subsurface interstitial S under the Ni-terminated δ-Ni$_{2}$Si(100) surface, axis order b < a < c, 1.9 nm⁻² of S, most stable site (depth ≤ 2.15 Å)
functional: RPBE on rescaled rev-vdW-DF2 geometries
remark: the same calculation in rev-vdW-DF2 missed its lab check on pure metals; a host atom moved far off its site
energy relative to adsorbed S: 2.65 eV

rearranged form of bare monoclinic HfO2(001), then modified (added HCl: 2.8 per nm²), recoil ejection of HfCl from the surface, HfCl launched as a whole along the outward normal, its Hf having 5 bonds to surface O and lying 2.05 Å below the outermost atom, 1.06 nm² surface cell, T = 0 K
functional: r2SCAN+rVV10 on r2SCAN geometries
remark: not checked against measurements
frozen-fragment dissociation energy for loss of neutral HfCl: 20.17 eV

BaF$_{2}$ (111), reaction Ba* + 2 F* + 2 HNMe2(g) → Ba vacancy + Ba(NMe2)2(g) + 2 HF(g) at a top Ba atom (originally bonded to 7 F), periodic surface cell, 1.48 nm² in area
functional: rev-vdW-DF2//r2SCAN+rVV10
remark: r2SCAN+rVV10 missed its lab check on which materials etch
ΔE$_{overall}$ per atom removed: 8.81 eV

α-cristobalite SiO2(101) with 4.9 single silanols per nm², etch step (*CH2)SiF3 + HF(g) + NH3(g) → *CH3 + NH3(g) + SiF4(g) (HF breaking the last Si-C back bond, with NH3 as the proton's relay), 1.63 nm² cell
functional: r2SCAN+rVV10
remark: the saddle covers only a later part of the step
zero-point energy correction to the TS energy with respect to the isolated reactants: 0.12 eV

solid CaF$_{2}$ in Fm-3m, etch reaction CaF2(s) + C2H6(g) → CaF(C2H5)(g) + HF(g)
functional: r2SCAN+rVV10
ΔE$_{overall}$ per atom removed: 7.53 eV

gallium nitride, B-for-Ga substitution paired with a Mn-for-Ga substitution (B$_\text{Ga}$–Mn$_\text{Ga}$), charge +1, spin 3/2, about C1 symmetry, nucleus: Ga with 4 N at 1.93 to 2.00 Å, 3.11 Å from the atom with the most spin
functional: r2SCAN on HSE06 geometries
remark: the isotropic part lacks core polarization; in a test radical the isotropic part was over 25% off the all-electron value
isotropic hyperfine parameter a(⁶⁹Ga): 21.8 MHz
axial hyperfine coupling constant b of ⁶⁹Ga (with A∥ = a + 2b): 1.59 MHz

gas-phase reaction Ru(dmpd)2 + SiH(NH2)3 → RuH(dmpd) + Si(NH2)3(CH(C(CH2)(CH3))2), second reactant: a molecular model of a hydride on nitride; surface modeled: silicon nitride; dmpd: 2,4-dimethylpentadienyl
functional: ωB97M-V//ωB97X-D3(BJ)
remark: not checked against measurements; the saddle lies below the separated products; another of the model's groups binds in the highest saddle, which may lie too low
ΔH‡ (298 K, singlet path, vs. separated reactants): 152.2 kJ mol⁻¹

C in Fd-3m, Al on C's site next to S on C's site, in its lowest form at each charge
functional: DD-r2SCAN
algebraically smallest eigenvalue of P$_{ij}$, the elastic dipole tensor, in the 0 charge state (positive if the crystal expands): 36.2 eV
median of the three elastic dipole tensor eigenvalues for the defect with charge 0 (positive when the crystal tends to expand): 45.8 eV
elastic dipole tensor, max. principal value (q = 0, > 0 for expansion): 77.2 eV

SiHCl$_{3}$(ads) → SiCl$_{3}$(ads) + H(ads) over O-precovered (12.3 per nm²) Ru/Si-terminated RuSi(110) of the CsCl type, slab area 0.97 × 10⁻¹⁴ cm² per cell
functional: rev-vdW-DF2
remark: the layer has a lower arrangement that the search missed; the barrier may be too high, as the path starts above the reactants' lowest state; the surface itself rearranges; counts from the reactant's rearranged layer; the top may be too high, as its layer is in a higher form than the reactant's; the search may have missed a lower arrangement of the layer; may include a further rebuilding of the surface
breaking Si-H bond distance at the TS: 1.99 Å
magnitude of the imaginary frequency at the transition state in the rigid-slab approximation: 188 1/cm
net adsorbate charge at the transition state from Bader analysis: -0.15 e
ZPVE correction to the forward barrier height: -0.10 eV

gallium arsenide, Sb-for-Ga substitution (Sb$_\text{Ga}$), total magnetic moment 0 μB for q = +2 and 1 μB for q = +1
functional: r2SCAN
remark: such values missed their lab check
energy released on relaxing charge state +2 from the equilibrium geometry of charge state +1 to its own: 0.17 eV
HR factor, q = +2, starting at the q = +1 geometry: 8.6
effective phonon energy at charge +2, +2/+1 configuration coordinate: 19 meV
energy released on relaxing charge state +1 from the equilibrium geometry of charge state +2 to its own: 0.16 eV
HR factor, q = +1, starting at the q = +2 geometry: 8.6
effective phonon energy at charge +1, +2/+1 configuration coordinate: 18 meV

hydrogen-terminated germanium (111) with one Ge-H bond per top-layer atom, etch step (*Ge)2GeF2 + HF(g) + HF(g) → (*Ge)GeF3 + *GeH + HF(g) (HF breaking the Ge-Ge back bond, with a second HF as the proton's relay; once the site has reacted with 1 HF), simulation box with 1.25 nm² in-plane area
functional: HSE06-D3(BJ)//r2SCAN+rVV10
remark: its k-points omit Γ, so the gap may be too wide
position of the slab's lowest empty electronic level after the step and loss of any gaseous product (vacuum level set to zero): -3.79 eV

the aqueous cleavage of the Si-O bond of Si(CH3)2(OH)-OH (a cluster model of a low-k organosilicate) by water, 3 further explicit waters, in pure water, associative path
functional: r2SCAN-D4/SMD//B3LYP-D4
remark: this method missed its lab check; the change with temperature is unreliable
decadic logarithm of the Eyring–Polanyi rate per bond in s⁻¹ at 80 °C in neat water: -6.8
decadic logarithm of the Eyring–Polanyi rate per bond in s⁻¹ at 160 °C in neat water: -5.0

SiH$_{3}$N(CH$_{3}$)$_{2}$* → N(CH$_{3}$)$_{2}$* + SiH$_{3}$* over NiSi(111) terminated by Ni and Si, iPr-amd precoverage 1.3 nm⁻², 1.54 nm² cell, iPr-amd: N,N'-diisopropylacetamidinate
functional: r2SCAN+rVV10//rev-vdW-DF2
remark: the same calculation in rev-vdW-DF2 missed its lab check on clean surfaces' barriers; only an estimate, as no saddle converged
TS energy vs. gas-phase reactant: -0.72 eV

first transition state in the aqueous cleavage of the Si-O bond of Si-OH at a bridgehead of the cage Si(OSiH2O)3SiH (a cluster model of SiO2) by water, 3 further explicit waters, in pure water, associative path; at this point: Si-O forms
functional: ωB97M-V/SMD//B3LYP-D4
Wiberg bond index of the Si–O bond to the leaving group: 0.77
q$_{IAO}$(central Si): 1.88 e
charge of the departing O atom in the intrinsic atomic orbital basis: -0.89 e
bond order (Wiberg) of the nascent Si–O bond: 0.27

solid Co(hfac)2(H2O)2, molecular crystal, space group C2/c, 2 formula units per primitive cell
functional: rev-vdW-DF2
remark: this method missed its lab check on differences between like compounds; the crystal has an imaginary mode; this functional's sublimation energies depend on the pseudopotentials
sublimation energy at 0 K without ZPE: 164.9 kJ mol⁻¹
enthalpy of sublimation at 298 K: 158.7 kJ mol⁻¹
negative of the intermolecular contribution to the lattice energy (−U$_{inter}$): 203.7 kJ mol⁻¹
molecular relaxation energy (gas-phase minimum minus isolated molecule at its crystal geometry): -38.8 kJ mol⁻¹

the gas-phase dissociation YCp2Br → YCpBr + Cp
functional: ωB97M-V//ωB97X-D3(BJ)
remark: not checked against measurements
ΔE$_{diss}$(0 K): 4.60 eV